We ran r²SCAN+rVV10 on P4/nmm LaOCl(001) on Im-3m W(100) (remark: carriers leaked into the film; an idealized interface; this method failed its lab check) and found that its clamped-ion inverse interface capacitance is -2.6 m²/F and its ΔEOT in the optical (ion-clamped) limit is -0.9 angstrom.
When tetragonal AlGaAs₂(112) [zincblende (110)] on a tetragonal AlInAs₂(112) [zincblende (110)] substrate, coincidence cell 2 is calculated with r²SCAN+rVV10 with dielectric-dependent hybrid r²SCAN band edges (remark: not checked against measurements), the valence band discontinuity ΔE_v (positive if higher in AlGaAs₂) is -0.13 eV and the conduction band discontinuity ΔE_c (positive if higher in AlGaAs₂) is 0.14 eV.
We ran r²SCAN+rVV10 on a monoclinic Al₂O₃(100)/tetragonal SnF₄(001) junction and found that its work of separation W_sep is 0.27 J m⁻², its shortest interfacial contact distance is 2.22 angstrom and its interface dipole is 0.06 eV.
We ran r²SCAN+rVV10 on a cubic Fe(110)/SiC(110) (F4̄3m) junction and found that its shortest interfacial contact distance is 1.95 angstrom and its interface dipole is -0.10 eV.
We ran r²SCAN+rVV10 with HSE06 band edges on rhombohedral Ba₃W₂O₉(112̄0) on a rhombohedral LaCuO₂(112̄0) substrate and found that its valence band discontinuity ΔE_v (positive if higher in Ba₃W₂O₉) is -1.26 eV and its conduction band discontinuity ΔE_c (positive if higher in Ba₃W₂O₉) is -0.15 eV.
We ran r²SCAN+rVV10 on P4/mmm MnPt(101) on Cmcm MgTi2O5(110) and found that its shortest interfacial contact distance is 1.99 angstrom and its interface dipole is 1.11 eV.
We ran r²SCAN with hybrid band edges on amorphous Ga0.7Hf0.3O1.65 on Si3Ge (remark: a learned potential made the glass; this method failed its lab check) and found that its conduction band discontinuity ΔE_c (positive if higher in Ga₀.₇Hf₀.₃O₁.₆₅) is 0.221 eV and its valence band discontinuity ΔE_v (positive if higher in Si₃Ge) is 4.148 eV.
When crystalline Hf₃NbN₄ in contact with a-Al₂O₃, with 2 interfacial O atoms per nm² is calculated with r²SCAN with HSE06 band edges (remark: a learned potential made the glass; doubtful), the Schottky barrier to the valence band is 4.489 eV.
We ran r2SCAN meta-GGA on amorphous Mg0.8Si0.2O1.2 on monolayer MoSe2 (remark: a learned potential made the glass; this method failed its lab check) and found that its volumetric mass density of the gate dielectric is 2.799 g cm⁻³ and its electronic dielectric constant of the gate insulator is 2.654.
We ran r²SCAN+rVV10 on a hexagonal NbN(101̄0)/cubic CdSe(110) junction and found that its shortest interfacial contact distance is 2.33 angstrom and its interface dipole is -0.08 eV.
When Ga₂AsSb(110) contacted by RuB₂ is calculated with r²SCAN with HSE06 band edges (remark: this method failed its lab check), the Schottky barrier to the conduction band is 0.08 eV and the Schottky barrier to the valence band is 0.33 eV.
When cubic Li₃Sb(100) on a rock-salt MgO(100) substrate is calculated with r²SCAN+rVV10 with HSE06 band edges, the valence band discontinuity ΔE_v (positive if higher in Li₃Sb) is 4.34 eV and the conduction band discontinuity ΔE_c (positive if higher in Li₃Sb) is -1.32 eV.
We ran r²SCAN+rVV10 on Fm-3m Ir(100) on Fm-3m LiF(100) and found that its shortest interfacial contact distance is 2.66 angstrom and its interface dipole is 1.72 eV.
We ran r²SCAN+rVV10 on a trigonal PtSe₂(0001)/rhombohedral SnSb₂Te₄(0001) junction (remark: this method failed a lab check: work of separation) and found that its work of separation W_sep is 0.27 J m⁻².
When a hexagonal MoS₂(0001)/cubic PbSe(111) junction is calculated with r²SCAN+rVV10, the work of separation W_sep is 0.28 J m⁻², the shortest interfacial contact distance is 3.23 angstrom and the interface dipole is 0.78 eV.
We ran r²SCAN+rVV10 with HSE06 band edges on cubic Cs₂PbCl₆(110) with a cubic CoSi(110) overlayer (remark: this method failed a lab check: a barrier's change between two metals on one substrate) and found that its Schottky barrier to the conduction band is 0.13 eV and its Schottky barrier to the valence band is 2.29 eV.